First-principles data

Q: What does DD-PBE0 on HSE06 geometries give for H at an interstitial site paired with a B-on-Si substitution (H_i–B_Si) in 4H-SiC (4H polytype, charge -1, spin 1/2, on the hexagonal site of Si, about C3v symmetry, nucleus: Si with 4 C at 1.88 to 1.91 Å, 3.09 Å from the atom with the most spin, mean of 6 alike)?
A: The spin-up minus spin-down electron count in the atom's Voronoi cell is 0.019 electrons.

Task: estimate the DD-PBE0 on HSE06 geometries result for a Si-on-Hf substitution paired with a N-on-O substitution (Si_Hf–N_O) in baddeleyite-type HfO2 (charge 0, spin 1/2, on the O site with 4 Hf at a mean 2.20 Å, about C1 symmetry, nucleus: Si with 3 O at 1.65 to 1.71 Å and 1 N at 1.77 Å, part of the defect, 1.77 Å from the atom with the most spin) (remark: this charge is never the stable one).
Answer: spin-up minus spin-down electron count in the atom's Voronoi cell -0.004 electrons

Task: estimate the HSE result for a vacancy on the N sublattice (V_N) in β-Si3N4 (charge -2, spin 1/2, on the N site with 3 Si at a mean 1.74 Å, about Cs symmetry, nucleus: Si with 3 N at 1.79 to 1.82 Å and 1 Si at 2.47 Å, 2.47 Å from the atom with the most spin, mean of 2 alike).
Answer: spin-up minus spin-down electron count in the atom's Voronoi cell 0.187 electrons, s-orbital spin population in the atom's PAW sphere 0.009 electrons, PAW-sphere p spin population of the atom 0.033 electrons and d-projected spin magnetization within the atom's PAW sphere 0.022 electrons

Task: estimate the PBEsol on HSE06 geometries result for substitutional Ta (Ta_Si) in diamond cubic Si (charge -1, spin 1, about Td symmetry, nucleus: Si with 4 Si at 2.34 to 2.36 Å, 3.89 Å from the atom with the most spin, mean of 12 alike).
Answer: spin-up minus spin-down electron count in the atom's Voronoi cell 0.019 electrons

Q: What does HSE give for a F-on-O substitution paired with a C-on-Si substitution (F_O–C_Si) in α-quartz SiO2 (space group P3_221) (charge 0, spin 1/2, about C1 symmetry, nucleus: Si with 4 O at 1.61 to 1.64 Å, 2.66 Å from the atom with the most spin)?
A: The spin-up minus spin-down electron count in the atom's Voronoi cell is 0.004 electrons, the s-orbital spin population in the atom's PAW sphere is 0.001 electrons, the PAW-sphere p spin population of the atom is 0.002 electrons and the d-projected spin magnetization within the atom's PAW sphere is 0.002 electrons.

Q: What does r2SCAN on HSE06 geometries give for an O-on-P substitution (O_P) in zinc-blende GaP (space group F-43m) (charge 0, spin 1/2, about C3v symmetry, nucleus: Ga with 3 P at 2.36 Å, with the most spin)?
A: The spin-up minus spin-down electron count in the atom's Voronoi cell is 0.377 electrons.

Task: estimate the PBEsol on HSE06 geometries result for Fe at an interstitial site (Fe_i) in zinc-blende Si0.5Ge0.5 (an ordered alloy, charge 0, spin 1, about Td symmetry, nucleus: Si with 4 Ge at 2.40 Å, 9.9 Å from the atom with the most spin, mean of 12 alike).
Answer: spin-up minus spin-down electron count in the atom's Voronoi cell 0.000 electrons

Task: estimate the r2SCAN on HSE06 geometries result for a vacancy on the N sublattice paired with a C-on-N substitution (V_N–C_N) in sinoite (Si2N2O) (charge -1, spin 1/2, about C1 symmetry, nucleus: Si with 1 O at 1.62 Å and 3 N at 1.70 to 1.72 Å, 2.95 Å from the atom with the most spin).
Answer: spin-up minus spin-down electron count in the atom's Voronoi cell 0.012 electrons